DFT results

According to r²SCAN + a Boltzmann size-effect model, Heusler Cu₂ZrAl (Fm3̄m, cubic) ((111) top surface, current along [10-1], single crystal with fully diffuse surfaces) (remark: not checked against measurements; its bulk resistivity comes from a calculation that missed its lab check) has a resistivity of a 5 nm wide square wire at 295 K of 43.9 uOhm cm, a resistivity of a 10 nm wide square wire at 295 K of 29.6 uOhm cm and a resistivity of a 20 nm wide square wire at 295 K of 22.8 uOhm cm.

According to r²SCAN + a Boltzmann size-effect model, LaPd (Cmcm, orthorhombic) ((001) top surface, current in that plane and perpendicular to [100], single crystal with fully diffuse surfaces) (remark: not checked against measurements; its bulk resistivity comes from a calculation that missed its lab check) has a resistivity of a 5 nm wide square wire at 295 K of 69.1 uOhm cm, a resistivity of a 10 nm wide square wire at 295 K of 48.5 uOhm cm and a resistivity of a 20 nm wide square wire at 295 K of 38.8 uOhm cm.

At the r²SCAN + a Boltzmann size-effect model level, LiIrAl₂ (Fm3̄m, cubic) ((001) top surface, current along [110], single crystal with fully diffuse surfaces) (remark: not checked against measurements; its bulk resistivity comes from a calculation that missed its lab check) shows a resistivity of a 5 nm wide square wire at 295 K of 25.8 uOhm cm, a resistivity of a 10 nm wide square wire at 295 K of 17.8 uOhm cm and a resistivity of a 20 nm wide square wire at 295 K of 13.7 uOhm cm.

According to r²SCAN + a Boltzmann size-effect model, ScCu₂Si₂ (I4/mmm, tetragonal) ((101) top surface, current along [010], single crystal with fully diffuse surfaces) (remark: not checked against measurements; its bulk resistivity comes from a calculation that missed its lab check) has a resistivity of a 5 nm wide square wire at 295 K of 48.4 uOhm cm, a resistivity of a 10 nm wide square wire at 295 K of 28.9 uOhm cm and a resistivity of a 20 nm wide square wire at 295 K of 18.8 uOhm cm.